DFT results

Calculations on CuGaF4 in P-43m (at 4 GPa) with DFT-r2SCAN (remark: doubtful) yield a lattice constant a of 4.351 Å and a mean distance to the nearest neighbour of 1.817 Å.